Calculated properties

compound & symmetry & functional & result \\
\hline
RhCu & P4/mmm & r²SCAN+rVV10 & net spin moment 0.5 Bohr magnetons per atom \\
PdPtS2 & Pmmm & DFT (r2SCAN) & calculated minimum direct energy gap 0.188 eV \\
InS2Sc & R-3m, no. 166 & DFT-PBEsol & calculated bandgap energy 0.2 eV \\
BaF6Fr2Pb & R3, no. 146 & DFT (r2SCAN) & ΔEf -3.1 eV atom⁻¹ \\